DFT results

compound, space group, functional, linear dichroism of the Li K edge [Mb], depth of the Li K edge's first peak under the conduction band by the Bethe-Salpeter equation [eV]
LiOH (lithium hydroxide), #129, BSE on r2SCAN, 5.76, 1.0
Li2HCl3, #166, BSE on r2SCAN, 7.75, 1.2
YLiCs2H6, #225, BSE on r2SCAN, 0.000, -0.2
LiBH4, I-4, BSE on r2SCAN, 7.6, 2.1
AlLiRb2F6, #166, BSE on r2SCAN, 5.5, 1.3